First-principles data

An O atom (bonded to 1 Ga and 3 Zn; 3.87 Å from the defect) at an O vacancy holding one H (charge +1; as H on metal; the missing O was bonded to 1 Ga and 3 Zn; nearest metals Zn at 1.9 Å, Ga at 2.0 Å, Zn at 2.0 Å, Zn at 2.4 Å and Zn at 3.1 Å) in amorphous gallium zinc oxide with an atomic Ga:Zn ratio of 1:5 was studied in HSE06 on r2SCAN geometries (remark: such values missed their lab check; a learned potential made the glass), where its ¹⁷O QCC (C_Q) equals 2.92 MHz.

The Pt_Si–Bi_Si complex in diamond cubic Si (overall spin moment 0 μB when the defect charge is +1, 1 μB when it is 0) was studied in r2SCAN (remark: the spin is unsure; such values missed their lab check), where its Franck–Condon energy EFC in final charge state +1, from the ground-state geometry of initial charge state 0 equals 0.14 eV, its Huang–Rhys factor S for relaxation in charge state +1 from the geometry of charge state 0 equals 12, its ħω_eff, charge state q = +1, along the +1/0 configuration coordinate equals 12 meV and its ħω_eff, charge state q = 0, along the +1/0 configuration coordinate equals 11 meV.